| Formula | Case | Functional | Remark | sum of Au atomic spin populations [electrons] | sum of Si atomic spin populations [electrons] | sum of Sn atomic spin populations [electrons] |
|---|---|---|---|---|---|---|
| c-Si | Au(Si)–Sn(Si) center, q = +1, S = 1, approx. C3v | PBEsol on HSE06 geometries | the ground state is unsure | 0.26 | 1.72 | 0.02 |